Computed values

GGA-PBEsol gives a (100) slab of SnPb₃Se₂Te₂ (C2/m) (thickness t = 7.2 Å) an ionization energy of 4.00 eV. PBEsol+D3(BJ) predicts that a (001) slab of GeSiO₄ (P2₁/c) (thickness t = 7.0 Å) has an ionization energy of 7.16 eV. GGA-PBE gives a (101) slab of calcium cadmium fluoride CaCdF₄ (P4/mmm) (thickness t = 9.5 Å) an ionization energy of 8.00 eV. GGA-PBE predicts that a (100) slab of Si₅CGe₄ (Imm2) (thickness t = 3.7 Å) has an ionization energy of 4.92 eV. GGA-PBE gives a film, in (112̄0) orientation, of cadmium sulfide CdS (around 8 angstroms thick, outermost sulfur swapped out for tellurium) an ionization energy of 5.57 eV. GGA-PBE predicts that a (112̄0) slab of ZnSnPAs (R3m) (thickness t = 8.3 Å) has an ionization energy of 4.90 eV. LDA predicts that the (001) surface of diamond cubic Si (Fd-3m) (5.4 Å film, hydrogen-capped) has an ionization energy of 5.42 eV. GGA-PBE gives the (11-20) surface of PbSnSTe (R3m) (4.4 Å film) an ionization energy of 4.71 eV. GGA-PBEsol predicts that a (010) slab of demicheleite-(I) (BiSI) (thickness t = 6.3 Å) has an ionization energy of 5.49 eV. When BiSI (Pnma) is measured, the ionisation energy is 6.1 eV (approximate; BiOI contamination observed on sample surface). PBE0@PBE gives the (001) surface of AlTaO4 (C2/m) (6.2 Å film) an ionization energy of 8.51 eV. PBE+D3 gives a (112̄0) slab of gallium aluminum nitride GaAlN₂ (P3m1) (thickness t = 4.7 Å) an ionization energy of 5.45 eV. PBE+D3(BJ) predicts that a sheet of 1T-SnSe2 (P-3m1) (3 layers) has an ionization energy of 5.91 eV. HSE06@PBE gives a (112̄0) slab of CuPt-ordered InGaP₂ (thickness t = 8.1 Å) an ionization energy of 5.70 eV. GGA-PBEsol predicts that a 2D sheet of HfSSe (P3m1) (1L) (remark: doubtful) has an ionization energy of 5.97 eV. HSE03 predicts that a (100) slab of hafnium titanium oxide HfTiO₄ (I4̄m2) (thickness t = 5.8 Å) (remark: doubtful: the cells may differ in a second way, such as a distortion that only some of them made, so their differences needn't come from the stated change) has an ionization energy of 7.49 eV. GGA-PBEsol predicts that the (001) surface of KNa2SbS4 (I-42m) (11.7 Å film) has an ionization energy of 6.12 eV. HSE06@PBE gives the (11-20) surface of CdZnSeTe (P3m1) (6.4 Å film) an ionization energy of 6.13 eV. r²SCAN gives a neutral Te vacancy defect (Vac_Te) in a sheet of Al₄TeSeS₂ (cell size N_atoms = 32) (remark: doubtful) an ionization energy of 5.57 eV. r2SCAN+rVV10 gives a sheet of rhombohedral Bi2Se3 (R-3m) (1 layer) an ionization energy of 6.21 eV. rev-vdW-DF2 predicts that a 2D sheet of Ge₂SeTe (P2₁/m) (2-layer-thick film) (remark: doubtful: the cells may differ in a second way, such as a distortion that only some of them made, so their differences needn't come from the stated change) has an ionization energy of 4.45 eV. GGA-PBE predicts that a sheet of ScSbSeTe2 (remark: doubtful) has an ionization energy of 5.79 eV. optB88-vdW gives a (0001) slab of hexagonal Y₂O₃ (P3̄m1) (thickness t = 5.8 Å) an ionization energy of 6.45 eV. PBEsol+D3(BJ) predicts that a (110) slab of chalcopyrite AgAlS₂ (thickness t = 4.0 Å) has an ionization energy of 6.33 eV. PBE0@PBE predicts that a film, in (112̄0) orientation, of cesium potassium bromide CsKBr₂ (around 7 angstroms thick, outermost cesium swapped out for thallium) has an ionization energy of 6.78 eV.